Simulation summary

Within PET-MAD-S 1.6 (machine-learned potential), triclinic Al$_2$InGa$_3$As$_2$N$_4$ (P1) is found to have a bulk modulus of 131 GPa. Within MEAM (force field), Co2Cu (P2/m) is found to have a bulk modulus of 187 GPa. Within GGA-PBE, triclinic Si$_3$GeN$_4$O$_2$ (P1) is found to have a bulk modulus of 117 GPa. monoclinic ScInAlBP$_4$ (Cm) was studied in PET-OMat-S (machine-learned potential), where its bulk modulus equals 70 GPa. orthorhombic HfSnS$_4$ (Imma) was studied in PET-MAD-S 1.6 (machine-learned potential), where its bulk modulus equals 44 GPa. Within PBE+D3(BJ), cubic ordered GaAs$_{0.25}$P$_{0.75}$ (P$\bar{4}$3m) is found to have a bulk modulus of 82 GPa. Within MACE-MPA-0 (machine-learned potential), Y2Sc3N5 (I4/mmm) is found to have a bulk modulus of 181 GPa. Within DFT-LDA, orthorhombic MgSn$_3$O$_4$ (Pmm2) is found to have a bulk modulus of 38 GPa. monoclinic ordered In$_{1.5}$Al$_{0.5}$O$_3$ (Cm) was studied in MACE-MPA-0 (machine-learned potential), where its bulk modulus equals 110 GPa. Within SevenNet-0 (machine-learned potential), monoclinic Pd$_3$Sb$_4$ (C2/m) is found to have a bulk modulus of 84 GPa. Within r²SCAN, cubic ordered Sn$_{0.0625}$Si$_{0.4375}$Ge$_{0.5}$ (F$\bar{4}$3m) is found to have a bulk modulus of 79 GPa. Within PET-OMAD-S+D3(BJ) (machine-learned potential), Bi2Sb2STe2Se3 (Pm) is found to have a bulk modulus of 45 GPa. AgCu2Sn2 (C2/m) was studied in PET-OMAD-S (machine-learned potential), where its bulk modulus equals 81 GPa. triclinic Mg$_2$ZnCdCl$_8$ (P$\bar{1}$) was studied in PBE+D3(BJ), where its bulk modulus equals 22 GPa. rhombohedral ordered Sc$_{0.6}$In$_{0.4}$N (R$\bar{3}$m) was studied in SevenNet-0 (machine-learned potential), where its bulk modulus equals 172 GPa. monoclinic Sn$_3$S$_2$Se$_4$ (Cm) was studied in MACE-MPA-0+D3(BJ) (machine-learned potential), where its bulk modulus equals 30 GPa. Within GGA-PBE, rhombohedral CdTiPAs (R3m) is found to have a bulk modulus of 56 GPa. tetragonal CoNi$_4$Al$_5$ (P4/mmm) was studied in GGA-PBEsol, where its bulk modulus equals 177 GPa. orthorhombic Ta$_3$Ge$_4$Si$_2$ (C222) was studied in SevenNet-l3i5 (machine-learned potential), where its bulk modulus equals 156 GPa. orthorhombic TiNbSi$_4$ (F222) was studied in PET-OMAD-S (machine-learned potential), where its bulk modulus equals 149 GPa. Within Stillinger-Weber (force field), Hg8Se3STe4 (P3m1) is found to have a bulk modulus of 47 GPa. orthorhombic NbW$_3$ (Cmmm) was studied in PET-OMat-S (machine-learned potential), where its bulk modulus equals 262 GPa. Within rigid-ion Morse (force field), ZnTiO3 (C2/m) is found to have a bulk modulus of 150 GPa. Within MACE-MPA-0 (machine-learned potential), anatase-type SnO2 (I41/amd) is found to have a bulk modulus of 120 GPa. As measured, SnO2 (rutile, P42/mnm) has a bulk modulus of 212.3 GPa.